Simulation summary

TiMn₂CoO₆ [R3], 600 K by r2SCAN+U => lattice thermal conductivity within one 100 nm grain (a) 3.5 W/(m K), lattice thermal conductivity within one 100 nm grain (b) 3.5 W/(m K), lattice thermal conductivity within one 100 nm grain (c) 2.6 W/(m K)